Calculated properties

ordered Sc$_{0.5}$In$_{0.125}$Al$_{0.375}$N (space group P2/m) by r2SCAN -> hole mass (harmonic mean over directions) 0.355 m_e
ordered Sc$_{0.25}$Ga$_{0.5}$Al$_{0.25}$N (space group Cm) by PBE (remark: doubtful) -> hole mass (harmonic mean over directions) 0.740 m_e
ordered Sb$_2$Te$_{0.75}$S$_{2.25}$, isolated sheet by PBE+D3 (remark: doubtful) -> hole mass (harmonic mean over directions) 0.788 m_e
LuYSi$_2$O$_7$ (space group C2) by PBE (remark: doubtful) -> hole mass (harmonic mean over directions) 2.598 m_e